{"compound": "gaseous P(NMe2)3", "method": "PBE0-D3(BJ)", "shortest P-N distance, centre to ligand [Å]": 1.694, "longest P-N bond length, centre to ligand [Å]": 1.734, "IAO atomic charge at the P centre [e]": 0.92, "net atomic charge of the central phosphorus atom by Bader partitioning [e]": 2.10}